Calculated properties

[DFT-HSE06] orthorhombic Ba4SeTe3 (Pmmm): theoretical widest gap in the density of states around E_F = 2.370 eV, theoretical electronic gap between occupied and empty levels = 2.370 eV
[DFT-r2SCAN] HfTiIrAl8 (I4/mmm): ρ = 5.837 g/cc, mean nearest-neighbour distance = 2.674 angstrom, lattice constant a = 5.818 angstrom, c = 21.32 angstrom, average bond length from Hf to its 12 closest atoms = 2.873 angstrom, average bond length from Ti to its 12 closest atoms = 2.867 angstrom
[DFT-r2SCAN] rhombohedral Rb2LiVCl6 (R-3m), Tl incorporated on the Rb sublattice (site 1 of 2), 1 in 8: spin polarisation of the electronic states near the Fermi level = 100 %, total spin moment m_s of the cell = 8 μB, maximum atom-resolved spin moment = 1.842 μB
[DFT-HSE06] monoclinic SrCa3Au2O4Cl2 (Pm): volume per atom = 19.8 Å³/atom
[DFT-r2SCAN] trigonal CoC6N6H3 (P-31m), neutral H vacancy, 32-atom cell, from the pure elements: E_f = 3.72 eV
[DFT-PBEsol] orthorhombic MgCd2S3(010) surface (Immm), 10.7 Å film: EA = 4.37 eV
[DFT-PBEsol] orthorhombic MnFe5Pd2 (Cmmm), Co incorporated on the Pd sublattice, 1 in 8: D(E) averaged from about 0.4 eV below to about 0.4 eV above E_F = 0.943 states/eV per atom, spin polarisation of the electronic states near the Fermi level = -28.25 %, total spin moment m_s of the cell = 71.16 μB, maximum atom-resolved spin moment = 3.332 μB
[DFT-HSE06] Ni3Au2CuSn6 (P-3m1) (remark: doubtful: it includes the strain energy of another functional's geometry): E_f = -0.21 eV atom⁻¹
[r²SCAN-L] cubic BaMoO3: theoretical energy band gap = 0.00 eV
[PET-OMAD-S (machine-learned potential)] CdHgSSe (Cm): arithmetic mean of the Voigt and Reuss shear moduli = 14.58 GPa, polycrystalline Young's modulus (Hill) = 40.16 GPa, highest zone-center phonon frequency of the computed cell = 266.7 cm^-1, energy relative to the composition-weighted average of Hg2SSe and Cd2SSe in their R3m forms = 6.200 meV per atom, Voigt-Reuss-Hill Poisson ratio ν_VRH = 0.377, polycrystalline longitudinal sound velocity = 3.344 km/s
[DFT-PBEsol] orthorhombic Ag2GeS3(100) surface (Imm2), 7.6 Å film: surface energy per unit area = 0.25 J/m2
[DFT-r2SCAN] trigonal Ba2SrAu6 (P-31m), neutral O at an interstitial site, 27-atom cell, from the pure elements: E_f = -2.22 eV
[r²SCAN+rVV10] trigonal Hf2ZrS2Se4 (P3m1), neutral S vacancy (next to 3 Zr), 36-atom cell (remark: doubtful: the moment doesn't fit the electron count, so bands are partly filled on this k-mesh): total spin moment m_s of the cell = 1.798 μB, maximum atom-resolved spin moment = 0.252 μB
[DFT (LDA)] tetragonal BaAgGa6 (P4/mmm), neutral N at an interstitial site, 32-atom cell, from the pure elements (remark: doubtful: it includes the strain energy of another functional's geometry): E_f = -0.37 eV
[SOGGA] B2 RuSi, Sb incorporated on the Si sublattice, 1 in 16 (remark: doubtful: it includes the strain energy of another functional's geometry): energy of substitution = 2.83 eV
[N12] Ca6Cu6AsP3Sb2 (P-6) (remark: doubtful: it includes the strain energy of another functional's geometry): energy relative to the composition-weighted average of Ca3Cu3As2Sb and Ca3Cu3P2Sb in their P-62m forms = 0.758 meV per atom
[r²SCAN-L] tetragonal W2MnB2 (P4/mbm) (remark: not the ground state): D(E) averaged from about 0.4 eV below to about 0.4 eV above E_F = 0.409 states/eV per atom, spin polarisation of the electronic states near the Fermi level = 1.34 %, maximum atom-resolved spin moment = 2.071 μB
[DFT-PBEsol] TaTi5O12 (C2/m), neutral O vacancy (site 2 of 5), 36-atom cell, from the pure elements: E_f = 5.63 eV
[r²SCAN+SOC] tetragonal ScAsTe (P4/nmm), neutral Sc self-interstitial, 24-atom cell, from the pure elements (remark: doubtful: it includes the strain energy of another functional's geometry): E_f = -0.09 eV
[DFT-r2SCAN] tetragonal Mn4Al4SiGe3 (I4mm) (remark: doubtful: it includes the strain energy of another functional's geometry): E_f = -0.20 eV atom⁻¹
[DFT-HSE06] monoclinic MgHg2Zn2Te5 (Cm): theoretical widest gap in the density of states around E_F = 1.062 eV, theoretical electronic gap between occupied and empty levels = 1.062 eV
[HISS] monoclinic HgZn4SeTe4 (Cm): theoretical minimum direct band gap = 1.679 eV
[r²SCAN+D3(BJ)-ATM] monoclinic HfPtSe2Te2 (Cm), nanosheet, 2 layers (remark: doubtful): valence band maximum below the vacuum level = 5.06 eV
[r²SCAN+rVV10] rhombohedral Zr2C(11-20) surface (R-3m), 5.0 Å film: surface energy per unit area = 2.72 J/m2